According to PBEsol on HSE06 geometries, a defect pair of a lanthanum atom occupying a hafnium lattice site and an yttrium atom occupying a hafnium lattice site (La_Hf–Y_Hf) in tetragonal hafnium silicate [No. 141] (charge 0, spin 1, about C1 symmetry, nucleus: Y with 8 O at 2.19 to 2.60 Å, part of the defect, 5.77 Å from the atom with the most spin) (remark: the defect's images may have set the spin's place) has a net spin on the atom (in its Voronoi cell) of 0.000 electrons.
According to LAK on r²SCAN geometries, an O atom (bonded to 1 Ga and 3 Zn; 2.79 Å from the defect) at interstitial H (charge +1; as a hydroxyl; nearest metals In at 2.4 Å, Zn at 2.4 Å, Zn at 2.5 Å, Zn at 2.6 Å and Zn at 2.7 Å) in non-crystalline In–Ga–Zn oxide with [In]:[Ga]:[Zn] = 2:1:3 (remark: such values missed their lab check; a learned potential made the glass; the sign means little, as η is near 1) has a quadrupole coupling C_Q of ¹⁷O of 2.85 MHz.
According to PBEsol ΔSCF on r²SCAN+rVV10 geometries, an N atom (bonded to 2 C and Sn; N-C 1.43 to 1.44 Å, N-Sn 2.13 Å) of intact adsorbed Sn(NMe2)4 on distorted cubic TaN(100) without adsorbates (surface concentration Γ = 0.65 nm⁻²) (remark: not checked against measurements; the thin slab distorts; the surface is metastable, as it has a lower form; the slab is probably too thin, so it may be 0.4 eV off; at best metastable, as a reacted form is lower) has a core-level N 1s binding-energy shift (relative to N bonded to 2 C and Sn in gaseous Sn(NMe2)4, after adding the adsorbate-free surface's work function) of -1.27 eV.
According to HSE06 hybrid DFT, Si on Al's site next to a vacancy of Al in wurtzite AlN [P63mc] (charge +1, spin 3/2, about C1 symmetry, nucleus: Al with 4 N at 1.87 to 1.92 Å, 5.05 Å from the atom with the most spin) (remark: the ground state is unsure; the isotropic part lacks core polarization) has a principal ²⁷Al hyperfine value (smallest in size) of -9.38 MHz, a principal ²⁷Al hyperfine value (middle in size) of -10.5 MHz and a principal ²⁷Al hyperfine value (largest in size) of -10.7 MHz.
At the r²SCAN+rVV10 level, rutile TiO2 with 1 Al for Ti and 1 interstitial H in 8 formula units (lowest arrangement found, (101) film clamped to the lattice of IrO2, space group P1, the ideal rutile cell's axes) (remark: not checked against measurements; for one orientation of the dopants; the film keeps a shear from its dopants' order) shows a lattice constant a of 4.679 Å, a lattice constant b of 4.417 Å and a lattice constant c of 2.949 Å.
According to r²SCAN ΔSCF on r²SCAN+rVV10 geometries, an O atom (in C4H10AlO; bonded to C and Al) of reacted AlMe2(OiPr) (split into C4H10AlClO (with Cl from the slab, with no bond to the surface) and CH3 (on Ge)) on Cl/Si0.5Ge0.5(100)-(2×1) with two Cl per dimer, one on each atom (surface concentration Γ = 0.82 nm⁻²) (remark: not checked against measurements; one random arrangement of the alloy; other products may be lower) has a core-level O 1s binding-energy shift (relative to O bonded to C and Al in gaseous AlMe2(OiPr)) of -0.47 eV, an initial-state part of the O 1s shift (relative to O bonded to C and Al in gaseous AlMe2(OiPr)) of 0.64 eV and a final-state (screening) part of the O 1s shift (relative to O bonded to C and Al in gaseous AlMe2(OiPr)) of -1.11 eV.
According to r²SCAN+rVV10, the reaction H* + H* → H2(g) (recombinative desorption) at two top atoms that face each other across a trough (In-H and P-H) on otherwise clean InP(110) surface (lateral cell area of 1.47 nm²) has a Bader charge of the reacting In atom at the transition state of 0.95 e and a Bader charge of the reacting P atom at the transition state of -0.71 e.
According to r2SCAN meta-GGA, a Zn atom (bonded to 4 O; 3.93 Å from the defect) at an O vacancy holding two H (charge +2; as one H on metal and a hydroxyl; the missing O was bonded to 2 In and 2 Zn; nearest metals Zn at 1.9 Å, Zn at 1.9 Å, In at 2.6 Å, In at 2.9 Å and Zn at 3.3 Å) in amorphous oxide of In and Zn in the atomic ratio 1:5 (remark: such values missed their lab check; a learned potential made the glass) has a quadrupole coupling C_Q of ⁶⁷Zn of -7.7 MHz and a field-gradient asymmetry η of 0.89.
According to r2SCAN meta-GGA, an O atom (bonded to 3 Ga; 2.96 Å from the defect) at interstitial H (charge -1; as H on metal; nearest metals Ga at 1.6 Å, In at 2.3 Å, Ga at 3.0 Å, In at 3.1 Å and Ga at 3.2 Å) in amorphous oxide of In and Ga in the atomic ratio 1:5 (remark: not checked against measurements; a learned potential made the glass; usually not the lowest form at this charge; without the cell's charged background, about 0.2 eV higher per unit of positive charge; with the core hole its sign may differ) has an initial-state O 1s binding-energy shift (relative to its element's mean in the defect-free film) of 0.40 eV and an initial-state O 1s binding-energy shift (relative to the same atom without the defect) of -0.06 eV.
According to r2SCAN meta-GGA, a Zn atom (bonded to 4 O; 3.62 Å from the defect) (the lower in shift of 2 such) at interstitial H (charge -1; as H on metal; nearest metals Zn at 1.7 Å, Zn at 1.7 Å, Zn at 2.6 Å, Zn at 2.7 Å and Zn at 2.9 Å) in amorphous oxide of In and Zn in the atomic ratio 1:2 (remark: not checked against measurements; a learned potential made the glass; usually not the lowest form at this charge; includes a lasting rearrangement of the glass; without the cell's charged background, about 0.2 eV higher per unit of positive charge; with the core hole its sign may differ) has an initial-state Zn 1s binding-energy shift (relative to its element's mean in the defect-free film) of -0.34 eV and an initial-state Zn 1s binding-energy shift (relative to the same atom without the defect) of -0.09 eV.
At the TASK level, interstitial H near the interface of SiO2 on relaxed Si0.75Ge0.25(001) (8.6 Å into Si0.75Ge0.25 from interface 1, Si coordination 2 (charge +1) and 1 (charge -1)) (remark: one site in one model; shallow levels aren't counted; its depth differs with its charge) shows a stable charge with the Fermi level at the VBM of Si0.75Ge0.25 of 1 e and a stable charge with the Fermi level at the CBM of Si0.75Ge0.25 of -1 e.
At the r²SCAN on r²SCAN+rVV10 geometries level, a surface O atom (bonded to H and Si, and to Fe of the adsorbate; level with the adsorbate-free surface's top heavy atom) beside the adsorbed product of the step O-Fe(C5H5)* + HCOOH → O-Fe(O2CH)* + CpH (earlier: FeCp2 binds at O-H and loses Cp as CpH) on silanol-terminated SiO2 (α-cristobalite, (101) face) with 4.9 single ≡Si–OH sites per nm² (surface concentration Γ = 0.61 nm⁻²) (remark: the product may have lower forms; less sure, as electrons probably drifted into a level that the hole pulls down) shows a Bader charge of O (with the core hole, counting its charge) of -0.89 e.
At the GGA-PBEsol level, C atoms randomly occupying interstitial sites in tetragonal titanium trialuminide [No. 139] (D0₂₂ structure, 6.2 defects per 100 lattice sites) shows a typical distance from C to the nearest C of 3.79 Å, a typical distance from C to the nearest Ti of 2.02 Å, a typical distance from C to the nearest Al of 1.99 Å, a typical distance from Ti to the nearest Ti of 3.79 Å, a typical distance from Ti to the nearest Al of 2.69 Å and a typical distance from Al to the nearest Al of 2.73 Å.
At the HSE06 ΔSCF on r²SCAN+rVV10 geometries level, a surface Ga atom (bonded to 3 As, and to O of the adsorbate; 0.2 Å below the adsorbate-free surface's top heavy atom) beside the adsorbed product of the step H2O → OH* + H* (H2O dissociates at a bond to H) on clean GaAs(110) surface (surface concentration Γ = 0.74 nm⁻²) (remark: its lab check passed, but had no case like this; the product may have lower forms) shows a core-level Ga 2p3/2 binding-energy shift (relative to the substrate's own line) of -0.21 eV.
According to ωB97X-D3(BJ), the gas-phase protolysis Ni(CH2CHCH2)Cp + HBr → Ni(CH2CHCH2)Br + CpH has a Ni-Br distance (new bond in the first product) of 2.21 Å, a Ni-Br Mayer bond order (new bond in the first product) of 0.92, a Hirshfeld charge on the Ni in the first product of 0.14 e, a H-C distance (new bond in the second product) of 1.11 Å and a H-C Mayer bond order (new bond in the second product) of 0.92.
According to r²SCAN+rVV10 on rev-vdW-DF2 geometries, an ordered monolayer of the alkyne C10H18 (R-C≡CH → RCC* + ½ H2, R = octyl) on adsorbate-free Ni(111) surface (areal density 5.5 nm⁻², 2-molecule supercell) (remark: not checked against measurements; uncertain by about 0.2 μB) has a change in the ferromagnetic slab's spin moment on coating of -1.1 μB per molecule.
According to r²SCAN+rVV10, the reaction OH(surface) + HBr(g) → Br(surface) + H2O(g) on hydroxylated MgO(111) with 3.3 of its 13.1 bridging OH groups per nm² replaced by Br (A = 0.92 nm² per surface cell) (remark: not checked against measurements) has a mean reaction energy (from zero up to this coverage) of -0.11 eV and a mean reaction energy (from 1.1 per nm² up to this coverage) of 0.04 eV.
According to HSE06 at r²SCAN's lattice, a defect pair of an aluminum atom occupying an yttrium lattice site and the oxygen vacancy (Al_Y–V_O) in cubic yttrium oxide [No. 206] (charge +2, C1 symmetry, local vibrational mode: the 3rd highest of 3) (remark: its lab check passed, but had no case like this; the structure may be metastable in r2SCAN; may lie within the host's longitudinal optical band) has a harmonic wavenumber of 639 cm-1.
At the harmonic transition-state theory on r²SCAN+rVV10//rev-vdW-DF2 level, the reaction NiCp(NO)* → Ni(NO)* + (Cp)* on Ni/Si-terminated NiSi(111) precovered with 1.9 (Cp) per nm² (1.54 nm² cell) (remark: the same calculation in rev-vdW-DF2 missed its lab check on clean surfaces' barriers; the surface itself rearranges; only an estimate, as no saddle converged; may be too fast, as any rise to the separated fragments isn't counted) shows a log10 of the forward rate constant in s⁻¹ (200 °C) of -5.5, a log10 of the forward rate constant in s⁻¹ (300 °C) of -2.3, a log10 of the forward rate constant in s⁻¹ (400 °C) of -0.1 and a log10 of the reaction probability per collision from the gas (300 °C, if the layer doesn't block it) of 0.0.
According to r²SCAN+rVV10, a free-standing (110) film of 10 cation layers cut from rock salt (Fm-3m) ZnO (2×2 cell, with 3 H2O taken up on each face per 51 Å² cell) (remark: not checked against measurements) has a mean bond length of OH bound to 4 cations (at the surface) of 2.16 Å and a mean Bader charge of OH bound to 4 cations (at the surface) of -0.68 e.
According to r2SCAN meta-GGA, the 15 non-hydroxyl O atoms (those within 4 Å of the defect) at two interstitial H from a split H2 (charge 0; as one H on metal and a hydroxyl; the metals nearest to either H are In at 1.7 Å, Ga at 2.5 Å, In at 2.7 Å, In at 2.8 Å and In at 3.0 Å) in amorphous oxide of In and Ga in the atomic ratio 2:1 (remark: not checked against measurements; a learned potential made the glass) has a mean initial-state O 1s binding-energy shift (relative to the same atoms without the defect) of -0.05 eV.
According to PBE0-D3(BJ) on r²SCAN+rVV10 geometries, the reaction Si-Si + HCl → Si-Cl + H-Si of one molecule with one Si-Si bond in amorphous SiOₓ with x = 1.5 (modelled as Si44O66) (at one 2.37 Å bond picked as typical, with the attacked Si bonded to 3 O and 1 Si, and the leaving Si to 2 O and 2 Si at angles of 99°, 109° and 117° to the bond) (remark: the same calculation in r2SCAN+rVV10 missed its lab check on reaction energies; the glass is a bond-switching model) has a reaction energy (from the free gas and the empty glass, negative if favourable) of -0.48 eV.
At the r²SCAN+rVV10 level, the reaction O-H* + Al(acac)3 → O-Al(acac)2* + Hacac (first ligand exchange) on hydroxylated α-Al2O3(0001), with 15.3 bridging OH per nm² (lateral cell size 1.37 nm²) (remark: other bonds change too) shows a zero-point correction to the reaction energy (from the separated reactants to the separated products) of -0.03 eV.
At the ωB97M(2) with measured sublimation enthalpies level, the reaction 1/2 [Cu(Me-amd)]2(g) + 1/8 O2(g) → Cu(s) + 3/4 HMe-amd(g) + 1/4 CH3NC(CH3)NCO(g) (HMe-amd: N,N'-dimethylacetamidine, Me-amd: N,N'-dimethylacetamidinate) (remark: the same calculation in ωB97M-V missed its lab check) shows a reaction enthalpy at 298 K of -0.44 eV.
At the HISS level, Sb on Hf's site in HfZrO4 [Pc] (net spin 1 μB at charge 0 and 0 μB at charge -1) (remark: one charge is never the lowest (negative U); such barriers missed their lab check, and real ones can be far lower) shows a classical capture barrier from the configuration-coordinate curves (electron capture at charge 0) of 0.57 eV and a Marcus capture barrier (electron capture at charge 0) of 0.53 eV.
At the rev-vdW-DF2 on r²SCAN+rVV10 geometries level, the reaction Si-Si + HCl → Si-Cl + H-Si of one molecule with one Si-Si bond in Si-rich a-SiN:H with 13 at.% H (Si52N56H16 model) (at one 2.43 Å bond picked for a low transition state, with the attacked Si bonded to 1 H, 2 N and 1 Si, and the leaving Si to 3 N and 1 Si at angles of 91°, 98° and 145° to the bond) (remark: barely checked against measurements; the glass is a bond-switching model; probably about 0.2 eV too low, to judge by coupled cluster on molecules) shows a transition-state energy (relative to the free gas and the empty glass) of 0.81 eV and an activation barrier (from the molecule's lowest state beside the bond) of 1.24 eV.
At the PBEsol on HSE06 geometries level, Zn on Si's site next to interstitial Co in diamond cubic Si [Fd-3m] (charge 0, spin 1/2, about Cs symmetry, nucleus: Si with 3 Si at 2.33 to 2.35 Å, 1 Co at 2.59 Å and 1 Zn at 2.60 Å, 2.59 Å from the atom with the most spin) (remark: the ground state is unsure; may be spin-contaminated) shows a net spin on the atom (in its Voronoi cell) of -0.054 electrons.
According to optB88-vdW//rev-vdW-DF2, the cyclic surface species cyclo[C(CH3)CH2CH2CHCH] on the mixed hafnium/nitrogen-terminated HfN(100) face (remark: the same calculation in rev-vdW-DF2 missed its lab check) has a formation energy (against CH4(g) and H2(g)) of 4.20 eV.
According to ωB97M-V//ωB97X-D3(BJ), gaseous Co(CO)2(NO)(NCMe) (name: (acetonitrile)dicarbonyl(nitrosyl)cobalt) (remark: spin-contaminated) has a Co 3d share of the orbital emptied by vertical ionization of 48 %, a N 2p share of the orbital emptied by vertical ionization of 24 %, a O 2p share of the orbital emptied by vertical ionization of 18 % and a root-mean-square radius of the orbital emptied by vertical ionization of 1.6 Å.
According to r²SCAN on HSE06 geometries, a scandium atom occupying a lanthanum lattice site (Sc_La) in hexagonal lanthanum oxide [No. 164] (charge +1, spin 1/2, about Cs symmetry, nucleus: La with 7 O at 2.33 to 2.71 Å, 5.25 Å from the atom with the most spin, mean of 2 alike) (remark: the isotropic part lacks core polarization) has an isotropic ¹³⁹La hyperfine coupling a of 1.12 MHz and an axial ¹³⁹La hyperfine coupling b (A∥ = a + 2b) of 1.79 MHz.
According to rev-vdW-DF2, Si3H8* dissociation to SiH3SiH2SiH2* + H* on the (110) face of Si-terminated Mo3Si carrying 3.7 N(CH3)2 per nm² (lateral cell area: 1.35 nm²) (remark: this method missed its lab check on clean surfaces' barriers; the layer rearranges into a higher form than its reference, and a lower one may exist; an adsorbate has partly split; the search may have missed a lower arrangement of the layer) has an activation barrier from the adsorbed reactant of 0.27 eV.
At the harmonic transition-state theory on optB88-vdW//rev-vdW-DF2 level, the elementary step SiH3Cl* → H* + SiH2Cl* on an Si-terminated MnP-type RhSi(011) slab (lattice setting b < a < c) carrying 12.6 preadsorbed Si per nm² (lateral cell area: 1.58 nm²) (remark: the same calculation in rev-vdW-DF2 missed its lab check on clean surfaces' barriers; the search may have missed a lower arrangement of the layer) shows a log10 of the forward rate constant in s⁻¹ (200 °C) of 7.4, a log10 of the forward rate constant in s⁻¹ (300 °C) of 8.1, a log10 of the forward rate constant in s⁻¹ (400 °C) of 8.6, a log10 of the backward rate constant in s⁻¹ (300 °C, per site at unit coverages) of 2.5 and a log10 of the reaction probability per collision from the gas (300 °C) of -3.5.